First-principles data

excess carbon atom in a-Ru80P20, in one cell, at the highest saddle of the easiest endless path, with nearby atoms Ru 1.90, Ru 1.91, Ru 1.95, Ru 2.37 Å away by r²SCAN (remark: a learned potential made the glass) -> imaginary vibrational frequency of C in the fixed host (lowest of three modes) 220 cm⁻¹, vibrational frequency of C in the fixed host (middle of three modes) 534 cm⁻¹, vibrational frequency of C in the fixed host (highest of three modes) 864 cm⁻¹